Computed values

crystal & symmetry & system & functional & result \\
\hline
Ca2B2SiO7 & P-421m & -1% uniaxial strain along [100] & PBE0 & calculated electronic band gap 8.47 eV \\
CdBi2S4 & R-3m & +1.5% uniaxial strain along [1-100] & PBEsol+D3(BJ) & average volume per atom 22.8 Å^3/atom \\